PrMgPb6 [Fm-3m]
functional: DFT (r2SCAN)
ΔH_f: -0.22 eV/atom

rhombohedral B3O3P [R3]
functional: DFT (r2SCAN)
net magnetic moment μ: 0.00 μ_B/atom